First-principles data

When a free-standing 2D crystal of monoclinic CoPAs2Cl2 [#5] (2 layers) is calculated with rev-vdW-DF2, the magnetic moment is 0.17 μB/atom.
We ran GGA-PBEsol on orthorhombic Fe2PtPd [#47] and found that its magnetic moment is 1.61 μB/atom.
When tetragonal MnSnGe [#129] is calculated with LDA (remark: not the ground state), the magnetic moment is 0.85 μB/atom.
When the (100) surface of tetragonal Tl2FeGeTe4 [#121] (8.2 Å film) is calculated with GGA-PBEsol, the magnetic moment is 0.50 μB/atom.
When the (010) surface of FeNiB [Ima2] (10.0 Å film) is calculated with PW91, the magnetic moment is 0.74 μB/atom.
We ran r²SCAN on the (100) surface of Co2AgCu4 [C2/m] (15.8 Å film) and found that its magnetic moment is 0.54 μB/atom.
We ran GGA-PBE on the (100) surface of tetragonal Fe6AlAsN2 [#121] (7.8 Å film) and found that its magnetic moment is 0.91 μB/atom.
We ran optB88-vdW on rhombohedral Co5Os [#155] and found that its magnetic moment is 0.74 μB/atom.